Simulation summary

C2 Nb1 Ta2 W1 [P3m1, no. 156] by PET-OMat-S (machine-learned potential) (remark: without LO-TO splitting) -> highest zone-center phonon 640 cm⁻¹
C1 In2 Y6 [Fm-3m, no. 225] by optB88-vdW -> density of states within about 0.2 eV of the Fermi level 0.720 states/eV per atom